Computed values

3C-SiC (F-43m), scandium atom occupying a carbon lattice site, +3 charge state, Sc relaxes to an interstitial-like position next to the vacated site by r²SCAN (remark: rough, as an atom is too loosely held to be harmonic) → longitudinal force constant between Sc and each of the 2 nearest Si atoms neighboring it or its starting site 14.7 eV/Å², longitudinal force constant between Sc and each of the 4 nearest C atoms neighboring it or its starting site 2.0 eV/Å², Sc–Si stretching force constant for the 3rd to 4th nearest Si among the neighbors of Sc and of its initial site 4.7 eV/Å²